First-principles data

crystal & space group & functional & remark & mixing energy relative to Zn$_2$InPN$_4$ and Cd$_2$InPN$_4$ in the Pmn21 structure [meV atom⁻¹] \\
\hline
ZnCdInPN$_4$ & Pc, monoclinic & WC & doubtful: it includes the strain energy of another functional's geometry & 8.849 \\